dielectric-dependent PBE0 gives Be$_{0.6}$Zr$_{0.4}$O$_{1.4}$ on top of InP (remark: a learned potential made the glass; this method failed its lab check) a calculated band-gap energy of the gate insulator of 6.447 eV. r²SCAN+rVV10 predicts that Ta$_{3}$S$_{2}$(010) (Aem2) on Si$_{2}$N$_{2}$O(100) (Cmc2$_{1}$) has a shortest interfacial contact distance of 2.01 Å. r²SCAN+rVV10 predicts that YF$_{3}$(010) (Pnma) on RuO$_{2}$(100) (P4$_{2}$/mnm) (remark: this method missed its lab check) has an out-of-plane static permittivity of the film's bulk crystal of 8.93 and a surface-normal component of the film material's bulk electronic dielectric tensor of 2.59. r²SCAN+rVV10 gives P-6m2 InSe(0001) on P-3m1 La2O2S(0001) a work of separation of 0.41 J/m², a shortest interfacial contact distance of 3.38 Å and an interfacial dipole energy of -0.10 eV.